First-principles data

Formula	System	Theory	Remark	Result
substitutional tin (Sn_In) near the interface in an amorphous Al2O3-on-In3GaZn2O8 stack, both layers amorphous	6.6 Å into the amorphous In3GaZn2O8 from interface 1, at a site bonded to 6 O, Fermi level at the VBM of amorphous In3GaZn2O8, against grey Sn and tetragonal In	DFT (r2SCAN)	one site in one model; not checked against measurements	formation energy (charge +1) -1.65 eV
Co(cyclo[C(CHCH3)CHCHCHCH])(EtCp) adsorbed on Co/Si-terminated CoSi2(110)	-	RPBE//rev-vdW-DF2	the same calculation in rev-vdW-DF2 missed its lab check	formation energy (against Co(s), CH4(g) and H2(g)) 17.69 eV
CH3C(CH3)CH3 adsorbed on (112)-oriented, Si-terminated tetragonal WSi2 after prior adsorption of 7.2 N atoms/nm²	1.24 nm² of surface per periodic cell	rev-vdW-DF2	this method missed its lab check on clean surfaces; the surface itself rearranges	formation energy (against CH4(g) and H2(g)) 1.20 eV; change in adsorption energy from the clean surface (positive if weaker) -0.01 eV
O_i in the interfacial region of Al2O3 on Si(001)	5.2 Å into the amorphous Al2O3 from interface 2, the lower (001) face of Si against Al2O3, bonded to 2 Al + 1 O at charge 0, bonded to 3 Al at charge -2, Fermi level at the VBM of Si, against O2 molecules	DFT (r2SCAN)	one site in one model; its depth differs with its charge; not checked against measurements	formation energy (charge -2) -2.39 eV
NH2NH on MeCp-covered Ir(211) (MeCp coverage 1.6 nm⁻²)	1.82 nm² of surface per periodic cell	optB88-vdW//rev-vdW-DF2	the same calculation in rev-vdW-DF2 missed its lab check on clean surfaces	formation energy (against NH3(g) and H2(g)) 0.35 eV
V_O near the Al2O3/Al0.25Ga0.75N(0001) interface	0.8 Å into the amorphous Al2O3 from interface 1, the Ga face, (0001), of Al0.25Ga0.75N against Al2O3, at a site bonded to 2 Al + 1 Ga, Fermi level at the VBM of Al0.25Ga0.75N, against O2 molecules	hybrid DFT (HSE06)	one site in one model; a lower structure may be missing; not checked against measurements	formation energy (charge +2) 0.89 eV
oxygen interstitial defect in a-In-Ga-O, In/Ga = 2/1	at a site where it rests at charge 0 as a peroxide ion, with O bonded to Ga at 2.14 Å, In at 2.24 Å, In at 2.44 Å, and O bonded to Ga at 2.05 Å, In at 2.23 Å, In at 2.40 Å, In at 2.63 Å, Fermi level at the conduction band minimum, against ½O2	DD-PBE0	a learned potential made the glass; not checked against measurements, and a related check on crystals missed; a single hole may be bound too weakly; one site in one model; a lower form of another sort isn't counted	formation energy (charge -1) -0.14 eV
interstitial B near the interface of HfO2/SiO2 on Si(001) (model 2)	0.0 Å into the amorphous SiO2 from interface 3, the second interface of SiO2 with HfO2, bonded to 2 O at charge +3, bonded to 2 Hf + 1 O at charge -1, Fermi level at the VBM of Si, against α-rhombohedral B	hybrid DFT (HSE06)	one site in one model; not checked against measurements	formation energy (charge 0) 3.40 eV
adsorbed atomic H on Al-terminated Al3Ti(110) precovered with 10.7 × 10¹⁴ C atoms/cm²	1.4 nm² of surface per periodic cell	rev-vdW-DF2	this method missed its lab check on clean surfaces; the surface itself rearranges; the layer rearranges into a lower form than its reference; the layer has a lower arrangement that the search missed; may include a further rebuilding of the surface	formation energy (against H2(g)) -0.66 eV; change in adsorption energy from the clean surface (positive if weaker) -0.51 eV
O_i near the SiO2/Si0.75Ge0.25(001) interface, Si0.75Ge0.25 strained to Si	8.5 Å into the Si0.75Ge0.25 from interface 1, bonded to 2 Si at charge 0, Fermi level at the VBM of Si0.75Ge0.25, against O2 molecules	DFT (r2SCAN)	one site in one model; not converged with the cell's size; not checked against measurements	formation energy (charge 0) -2.98 eV
Al(CH3)3F adsorbed on the Al/Ru termination of RuAl(110)	-	r2SCAN+rVV10//rev-vdW-DF2	the same calculation in rev-vdW-DF2 missed its lab check; a bond is so stretched that an adsorbate may be little more than its pieces; some starts fell apart, so it may be short-lived; the slab's lower magnetic state isn't used	formation energy (against Al(s), CH4(g), HF(g) and H2(g)) -0.75 eV
H interstitial near the amorphous La2O3/amorphous HfO2 interface	on the a-La2O3 side, 6.3 Å from interface 2, bonds: 1 O at charge +1, 4 La at charge -1, Fermi level at the valence band maximum of a-La2O3, chemical potential from H2 molecules	DFT (r2SCAN)	one site in one model; its depth differs with its charge; not checked against measurements	formation energy (charge -1) 2.31 eV
SiH3SiHSiH3 adsorbed on the Si/Ti termination of Ti5Si3(0001)	-	optB88-vdW//rev-vdW-DF2	the same calculation in rev-vdW-DF2 missed its lab check; the program warned about an electronic state	formation energy (against SiH4(g) and H2(g)) -2.63 eV
CH2CH2OH on the (0001) face of ruthenium precovered by N,N′-dimethylacetamidinate at 3.1 per nm²	1.59 nm² cell, Me-amd: N,N'-dimethylacetamidinate	r2SCAN+rVV10//rev-vdW-DF2	the same calculation in rev-vdW-DF2 missed its lab check on clean surfaces	formation energy (against CH4(g), H2O(g) and H2(g)) 2.25 eV
oxygen interstitial defect in a-In-Zn-O, In/Zn = 1/1	at a site where it sits at charge 0 as a peroxide ion, one O bonded to Zn at 1.96 and 2.09 Å, the other O to Zn at 2.06 Å and In at 2.13 Å, E_F at the CBM, referenced to ½O2	HSE06 (relaxed in HSE06)	a learned potential made the glass; not checked against measurements, and a related check on crystals missed; one site in one model	formation energy (charge 0) 0.91 eV; formation energy (charge -1) 0.80 eV; formation energy (charge -2) -0.10 eV
H_i in the interfacial region of SiO2 on Si(001)	0.6 Å deep into amorphous SiO2 (interface 1), Q = +1 bonded to 2 Si, Q = -1 bonded to 1 Si, Fermi level at the Si valence band maximum, with respect to H2 molecules	HISS	one site in one model; its rebonding leaves an atom further out short of a bond; not checked against measurements	formation energy (charge 0) 1.34 eV